At the optB88-vdW//rev-vdW-DF2 level, cyclo[CH(SiI3)CHCHCHCH](ads) on NiSi2(111), Si-terminated (remark: the same calculation in rev-vdW-DF2 missed its lab check on binding energies) shows a harmonic free energy of adsorption at 10 Pa (200 °C) of -0.20 eV, a harmonic free energy of adsorption at 10 Pa (300 °C) of 0.12 eV and a harmonic free energy of adsorption at 10 Pa (400 °C) of 0.45 eV.
According to r²SCAN+rVV10, the reaction N-H* + SiH3(NSi2H6) → N-SiH2(NSi2H6)* + H2 (first ligand exchange) on β-Si3N4(0001) with 6.0 NH2 and 6.0 NH per nm² (1.50 nm² cell) (remark: not checked against measurements) has an adsorption energy before reaction (negative if bound) of -0.48 eV, a reaction energy (from the separated reactants to the separated products) of -0.78 eV, a reaction energy (from the separated reactants to the separated products, at the best site found) of -0.97 eV and a reaction energy (from the separated reactants to the adsorbed products, before desorption) of -0.69 eV.
At the PBE0-D3(BJ) level, the gas-phase reaction TeMe(OMe) → TeMe + OMe (remark: not checked against measurements; spin-orbit coupling is treated only roughly) shows a bond dissociation enthalpy at 298 K of 194.2 kJ/mol and a reaction entropy at 298 K and 1 bar of 146 J/(mol K).
At the rev-vdW-DF2 level, AlH(CH3) adsorbed on θ-CuAl2(001) with Al termination shows a shortest bond from adsorbate Al to surface Al of 2.60 Å, a shortest bond from adsorbate H to surface Al of 1.73 Å, a Al-C bond length within the adsorbate of 1.97 Å, a C-H bond length within the adsorbate of 1.10 Å and a Al-H bond length within the adsorbate of 1.76 Å.